crystal & symmetry & system & theory & remark & result \\
\hline
Sc$_4$C$_3$ & I-43d & Ag interstitial ($\mathrm{Ag_{i}}$) & r²SCAN & with the framework broken & binding energy of an extra silver atom to the host lattice -5.64 eV \\
Cs$_2$Sr$_3$Cl$_8$ & C2/m & Ag interstitial ($\mathrm{Ag_{i}}$) & r2SCAN+rVV10 & - & binding energy of an extra silver atom to the host lattice -2.48 eV; ΔV$_{rel}$(Ag_i) -2.4 Å³ \\
Ca2Ti3O8 & C2/m & interstitial Ag & r²SCAN & may include the filling of a band & binding energy of an extra silver atom to the host lattice -3.78 eV \\
Na$_2$CdGe$_2$Se$_6$ & Cc & Ag interstitial ($\mathrm{Ag_{i}}$) & r2SCAN+rVV10 & may include the filling of a band & binding energy of an extra silver atom to the host lattice -1.21 eV \\
Hg3BeSe4 & I-42m & interstitial Ag & r2SCAN+rVV10 & may include the filling of a band & binding energy of an extra silver atom to the host lattice -1.40 eV \\
AgIn3P2Te2 & P-4m2 & interstitial Ag & r2SCAN+rVV10 & may include the filling of a band & binding energy of an extra silver atom to the host lattice -1.29 eV \\
beta-Al$_2$TiO$_5$ & Cmcm & Ag interstitial ($\mathrm{Ag_{i}}$) & r²SCAN & - & binding energy of an extra silver atom to the host lattice -3.48 eV; ΔV$_{rel}$(Ag_i) 8.6 Å³; net cell magnetic moment change ΔM for one added Ag atom 0.99 Bohr magnetons \\
ordered MgSnAs$_{1.5}$P$_{0.5}$ & C2 & Ag interstitial ($\mathrm{Ag_{i}}$) & r2SCAN+rVV10 & may include the filling of a band & binding energy of an extra silver atom to the host lattice -1.88 eV \\
Hg2ZnTe3 & Cc & interstitial Ag & r2SCAN+rVV10 & - & binding energy of an extra silver atom to the host lattice -1.40 eV; ΔV$_{rel}$(Ag_i) 19.0 Å³; net cell magnetic moment change ΔM for one added Ag atom 0.00 Bohr magnetons \\
La$_2$Ti$_2$SiO$_9$ & C2/m & Ag interstitial ($\mathrm{Ag_{i}}$) & r²SCAN & - & binding energy of an extra silver atom to the host lattice -3.08 eV; ΔV$_{rel}$(Ag_i) 16.5 Å³; net cell magnetic moment change ΔM for one added Ag atom 1 Bohr magnetons \\
BaGa$_2$Ge$_2$O$_8$ & C2/c & Ag interstitial ($\mathrm{Ag_{i}}$) & r²SCAN & - & binding energy of an extra silver atom to the host lattice -2.74 eV; ΔV$_{rel}$(Ag_i) 6.7 Å³; net cell magnetic moment change ΔM for one added Ag atom 0.00 Bohr magnetons \\
ordered Hg$_{0.25}$Zn$_{0.75}$O & Pmn2$_1$ & Ag interstitial ($\mathrm{Ag_{i}}$) & r²SCAN & may include the filling of a band, with the framework broken & binding energy of an extra silver atom to the host lattice -2.16 eV \\